Formula, Method, Remark, Thermochemical reaction threshold ΔE(0 K) [eV]
gas-phase dissociative electron attachment e⁻ + W(vinyl)F5 → W(vinyl)F4 + F⁻, PBE0-D3(BJ)//ωB97X-D3(BJ), not checked against measurements, 0.87